Calculated properties

| crystal | space group | case | theory | remark | formation energy from the elements [eV atom⁻¹] |
|---|---|---|---|---|---|
| AgAuGa<sub>2</sub>Se<sub>4</sub> | #82 | - | SevenNet-l3i5 (machine-learned potential) | - | -0.4 |
| Cs3AlF6 | I4/mmm | - | DFT (r2SCAN) | - | -3.4 |
| HfTaNb<sub>2</sub>S<sub>8</sub> | #12 | - | rVV10 | - | -1.3 |
| YMnNiP<sub>2</sub> | #119 | - | MACE-MPA-0 (machine-learned potential) | - | -1.0 |
| Bi2GeN | P63/mmc | - | SCAN | doubtful: it includes the strain energy of another functional's geometry | 0.8 |
| CaSnTi<sub>2</sub>O<sub>6</sub> | #99 | - | DFT (PBEsol) | - | -2.8 |
| BiGa<sub>2</sub>AlN<sub>4</sub> | #82 | - | SevenNet-l3i5 (machine-learned potential) | - | -0.3 |
| SnGe<sub>3</sub>Se<sub>4</sub> | #166 | - | WC | doubtful: it includes the strain energy of another functional's geometry | -0.3 |
| Au2AgSb | P4/mmm | - | DFT (PBEsol) | - | 0.1 |
| Mn<sub>4</sub>Bi<sub>3</sub> | #12 | - | DFT (r2SCAN) | doubtful | 0.0 |
| In<sub>2</sub>GaSe<sub>2</sub>S | #156 | - | HSE06+D3(BJ) | doubtful: it includes the strain energy of another functional's geometry | -0.6 |
| BeCu<sub>2</sub>GeSe<sub>4</sub> | #121 | - | DFT (PBEsol) | - | -0.3 |
| Cu<sub>2</sub>BiSbS<sub>2</sub>H<sub>4</sub> | #38 | - | DFT-LDA | doubtful: it includes the strain energy of another functional's geometry | 0.2 |
| BaMnS2O8 | R-3 | - | MS-PBEl | doubtful: it includes the strain energy of another functional's geometry | -1.8 |
| Ti<sub>2</sub>MnPt<sub>2</sub>CuMg<sub>2</sub> | #115 | - | MACE-MPA-0 (machine-learned potential) | - | -0.5 |
| FePt<sub>4</sub>Pd<sub>4</sub> | #139 | - | DFT (r2SCAN) | doubtful: it includes the strain energy of another functional's geometry | -0.1 |
| Nb<sub>3</sub>SnS<sub>6</sub> | #182 | - | DFT (PBEsol) | - | -1.1 |
| BaCaPb | P4/nmm | - | PET-OMat-S (machine-learned potential) | - | -0.6 |
| LiTaPtZn | #216 | - | hybrid DFT (HSE06) | - | -0.5 |
| Rb<sub>3</sub>SbTe<sub>4</sub> | #217 | - | DFT (r2SCAN) | - | -0.8 |
| LiAgHgSnS<sub>3</sub>Te | #9 | - | DFT (PBEsol) | - | -0.4 |
| C<sub>21</sub>H<sub>12</sub>OS<sub>2</sub> | #13 | - | HSE06+D3(BJ) | - | 0.0 |
| RuZrNbN2 | R3m | - | DFT (r2SCAN) | - | -0.9 |
| WMo<sub>2</sub>SiN<sub>2</sub> | #99 | - | PET-OMat-S (machine-learned potential) | - | -0.2 |
| BaIrGa<sub>2</sub> | #63 | - | SevenNet-0 (machine-learned potential) | doubtful: it relaxed to a cell whose proportions differ from the given one's by over 8% | -0.6 |
| Mg<sub>3</sub>Hg<sub>4</sub>Se<sub>7</sub> | #160 | R3m order with 29% unlike pairs | SevenNet-0 (machine-learned potential) | - | -0.6 |
| Cd<sub>4</sub>SnS<sub>5</sub> | #166 | - | DFT (r2SCAN) | - | -0.6 |
| MgPd<sub>2</sub>Zn | #225 | - | hybrid DFT (HSE06) | - | -0.8 |
| W2ZrPd4Ge2Si2 | Immm | - | DFT (PBEsol) | - | -0.4 |
| BaPt3B | P4mm | - | SCAN | doubtful: it includes the strain energy of another functional's geometry | -0.5 |
| CaLaCd | I4mm | - | vdW-DF-cx | - | -0.2 |
| Ba<sub>4</sub>CdO<sub>5</sub> | #87 | - | DFT (r2SCAN) | - | -2.4 |